Calculated properties

PET-OMat-S (machine-learned potential) run on Ca2PdCuP2 (space group P-6m2), calcium-site zirconium (Zr_Ca), 1 in 18 finished: substitution energy = 0.10 eV
SevenNet-0 (machine-learned potential) run on ZrCo5 (space group F-43m), Cu substituting for Co (16-fold site), 1 in 20 finished: substitution energy = 0.12 eV
HSE06 run on Mg2CuGaS4 (space group I-42m), sulfur-site selenium (Se_S), 1 in 16 finished: substitution energy = 0.33 eV
MACE-MPA-0 (machine-learned potential) run on LaZnIn (space group P63mc), indium-site cadmium (Cd_In), 1 in 8 finished: substitution energy = 0.48 eV